First-principles data

HSE06 predicts that interstitial Li in alpha-quartz silica (net spin 1 μB at charge 0 and 0 μB at charge -1) (remark: one charge is never the lowest (negative U); one vibration describes it poorly; such values missed their lab check) has a S (q = 0, from the q = -1 geometry) of 34, an effective phonon energy ħΩ in charge state 0, along the 0/-1 configuration coordinate of 60 meV, a S (q = -1, from the q = 0 geometry) of 57, an effective phonon energy ħΩ in charge state -1, along the 0/-1 configuration coordinate of 39 meV and a photoluminescence linewidth at 0 K for recombination of a valence-band hole with the defect in charge state -1 of 0.58 eV.
harmonic transition-state theory on r²SCAN+rVV10//rev-vdW-DF2 gives the reaction RhO(MeCp)* → Rh(MeCp)* + O* on Rh(111) (remark: the same calculation in rev-vdW-DF2 missed its lab check on barriers; the slab's lower magnetic state isn't used) a log10 k_fwd (s⁻¹) at 200 °C of 11.5, a log10 k_fwd (s⁻¹) at 300 °C of 11.8, a log10 k_fwd (s⁻¹) at 400 °C of 12.0 and a common logarithm of the rate constant of the back reaction in s⁻¹ per site, at 300 °C and unit coverages of 9.0.